With LDA on r²SCAN+rVV10 geometries, we obtain for a free-standing (100) film of 8 cation layers cut from tetragonal (P42/nmc) HfO2 (indexed on a 3.6 × 3.6 × 5.2 Å cell, with 2 H2O taken up on each face per 37 Å² cell) (remark: not checked against measurements; sensitive to the arrangement of H) an absolute value of the vacuum-level discontinuity across the film of 0.01 eV.
Calculations on a free-standing (010) film of 6 cation layers cut from monoclinic (P21/c) ZrO2 (with 1 × (O replaced by NH) on each face per 27 Å² cell) with PBEsol on r²SCAN+rVV10 geometries (remark: not checked against measurements; sensitive to the arrangement of H) yield an absolute value of the vacuum-level discontinuity across the film of 0.00 eV.
Calculations on a Pbcn Hf₀.₅Zr₀.₅O₂ (010) slab in vacuum (6 cation layers) (hkl relative to a 4.9 Å × 5.7 Å × 5.2 Å cell, alternating Hf and Zr cation planes, each surface covered with 2 H₂O per 26 Å² cell) with LDA on r²SCAN+rVV10 geometries (remark: not checked against measurements; it may have no barrier to the lower form; sensitive to the arrangement of H; only metastable) yield an absolute value of the vacuum-level discontinuity across the film of 0.53 eV.
With r²SCAN on r²SCAN+rVV10 geometries, we obtain for a freestanding anatase-phase (I41/amd) TiO₂ nanosheet with (110) faces and 12 cation layers (after adsorption of 1 H₂O per 25 Å² on each of the two surfaces) (remark: not checked against measurements; sensitive to the arrangement of H) an absolute value of the vacuum-level discontinuity across the film of 0.00 eV.
Calculations on a free-standing (10-10) film of 12 cation layers cut from α (corundum, R-3c) Al2O3 (indexed on a 4.8 × 4.8 × 13.0 Å cell, with 3 NH3 taken up on each face per 62 Å² cell) with r²SCAN+rVV10 (remark: not checked against measurements; sensitive to the arrangement of H) yield an absolute value of the vacuum-level discontinuity across the film of 0.00 eV.